Calculated properties

compound	theory	remark	distance to the nearest Ti atom (at its lowest site) [Å]	height above the clean surface's outermost atom (at its lowest site) [Å]	magnitude of its Hirshfeld spin moment (at its lowest site) [μB]
a single Cr adatom on Ti(0001)	DFT-PBEsol	the program warned about an electronic state	2.46	1.79	3.34